Simulation summary

compound & space group & case & functional & Bader charge of Zn (one atom 2.8 Å from the defect's centre) [e] & Bader charge of O (one atom 3.1 Å from the defect's centre) [e] & Bader charge of O (one atom 3.2 Å from the defect's centre) [e] & Bader charge of O (one atom 3.3 Å from the defect's centre) [e] & Bader charge of Ga (one atom 3.6 Å from the defect's centre) [e] & Bader charge of O (one atom 3.7 Å from the defect's centre) [e] \\
\hline
InGaZnO4 & P2/m & Si on Ga's site next to a vacancy of Ga, Ga and Zn ordered in rows, charge -2 & r²SCAN & 1.33 & -1.30 & -1.29 & -1.49 & 1.92 & -1.26 \\